PBEsol run on Cu in Fm-3m, solute Co on the (111) surface, unreconstructed, with the B step (close-packed, with a triangular microfacet), on the vicinal (332) surface with terraces 11.7 Å wide, one Co per 7.6 Å of step, with Co attached to the step as an adatom finished: height relative to the unrelaxed step edge = -0.24 angstrom, lateral offset from the unrelaxed step edge toward the lower terrace = 2.02 angstrom, minimum Co-Cu distance = 2.32 angstrom
r2SCAN+rVV10 run on otherwise hydrogen-terminated 4H-SiC(000-1) surface with steps one bilayer high, reaction H(g) + CH3* → CH4(g) (abstraction by a radical) at a surface Si atom at a step's edge, co-adsorbed H on an adjacent Si, slab supercell with 2.62 nm² surface area per side (remark: not checked against measurements) finished: binding energy before reaction (negative if bound) = -0.10 eV, energy of the adsorbed products relative to the separated reactants, before desorption = -1.27 eV, E_des (product) = 0.13 eV
PBEsol run on Re diffusion along the (10-11)[1-210] symmetric tilt grain boundary in hcp Ru (remark: the same calculation in r2SCAN missed its lab check) finished: Q along [1-210] (formation + migration) = 4.24 eV, Q along [10-1-2] (formation + migration) = 4.79 eV, activation energy in the easiest direction minus the bulk value = -1.36 eV, segregation-corrected activation energy difference, Q_gb + E_seg − Q_bulk (easiest direction) = -1.46 eV
B2GP-PLYP-D3(BJ)//ωB97X-D3(BJ) run on gas-phase dissociative ionization e⁻ + PdCp2 → PdCp + Cp⁺ + 2 e⁻ (remark: not checked against measurements; a ground state's spin is unsure; a structure keeps a stray imaginary mode) finished: minimum energy thermochemically required for the reaction at 0 K = 10.85 eV
r²SCAN run on TiSi2 in Cmcm, Ge migration by the interstitial mechanism, axes a < c < b (remark: not checked against measurements) finished: migration barrier E_m (∥ [001]) = 1.37 eV, in-plane migration barrier, (010) plane = 1.78 eV, 3D migration barrier = 1.88 eV, highest saddle-point energy along the Ge diffusion path relative to bulk Ge = 6.15 eV, energy of the true interstitial relative to the lowest-energy configuration, in which it occupies a host site = 1.27 eV, migration barrier for purely interstitial diffusion, without occupying a host lattice site = 1.00 eV
DD-PBE0 on r2SCAN geometries run on interstitial Ni in amorphous Y2Si2O7, 0 charge state, average over supercells (remark: not checked against measurements; a learned potential made the glass; an electronic state is unsure; may be too low, as a lower state was found) finished: barrier for 10 Å migration out of its deepest site = 1.67 eV
r2SCAN+rVV10 run on Ir(111)-(2×2)-O (fcc hollow, 1/4 ML), band of the bend of IrH bonded to 9 Ir (the lower in wavenumber of 2 such; one mode per cell) at the reacting site after the step Pt(MeCp)Me3 → C9H15Pt* + H* (Pt(MeCp)Me3 dissociates at a C-H bond of the ring's methyl), 1.0 nm² per periodic cell (remark: not checked against measurements; the product may have lower forms) finished: IR intensity per cell with the field normal to the surface = 0.0 km/mol
optB88-vdW on rev-vdW-DF2 geometries run on bare Ti(0001), ordered monolayer of the phosphonic acid C10H6F17O3P (R-PO(OH)2 → RPO3H* + ½ H2, R = 1H,1H,2H,2H-perfluorodecyl), 2.25 molecules per nm², 1 per cell (remark: not checked against measurements; r2SCAN+rVV10's magnetism here may be an artefact; without spin, though the layer may be magnetic) finished: SAM formation energy per molecule vs the unfunctionalized surface and gas-phase precursor (negative if exothermic) = -5.36 eV
rev-vdW-DF2 run on CHCHCCHCH(ads) on Rh(100) finished: sum of net atomic Bader charges over the adsorbate = -0.57 e, ΔΦ (after minus before adsorption) at one adsorbate per 1.16 nm² = -0.56 eV, harmonic ν_max of the adsorbate = 2987 1/cm
RPBE//rev-vdW-DF2 run on surface Co(CO)4 splitting into Co(CO)3 and CO, all adsorbed, on Co/Si-terminated CoSi(100) precovered with 6.8 Cl per nm², slab cell with a surface area of 1.17 nm² (remark: the surface itself rearranges; the layer rearranges into a higher form than its reference, and a lower one may exist) finished: transition-state energy relative to the gas-phase reactant = 0.87 eV
binary-encounter-Bethe (BEB) theory on G0W0 levels//ωB97X-D3(BJ) run on gaseous AlMe2(OH), name: hydroxodimethylaluminium (remark: not checked against measurements) finished: total ionization cross section at an incident electron energy of 12 eV = 0.255 Å², total ionization cross section at an incident electron energy of 15 eV = 1.44 Å², total ionization cross section at an incident electron energy of 20 eV = 4.16 Å², total ionization cross section at an incident electron energy of 30 eV = 7.92 Å², total ionization cross section at an incident electron energy of 50 eV = 10.9 Å², total ionization cross section at an incident electron energy of 70 eV = 11.5 Å²
rev-vdW-DF2//r2SCAN+rVV10 run on pristine (0001) facet of h-La2O3, reaction La* + TaCl5(g) → [1 Ta in La's place, with 2 Cl adsorbed]* + LaCl3(g) at a top La atom (originally bonded to 6 O), 1.20 nm² slab cell (remark: not checked against measurements) finished: reaction energy of the conversion = -2.81 eV